germanium disulphide (I-42d, No. 122) by rev-vdW-DF2 (remark: doubtful: it relaxed to a cell whose proportions differ from the given one's by over 8%) -> lowest optical-branch frequency at the BZ center (negative for an imaginary mode) 96.74 cm⁻¹
MoTe4Ti (Pmmn, No. 59) by DFT (LDA) -> calculated band-gap energy 0.0 eV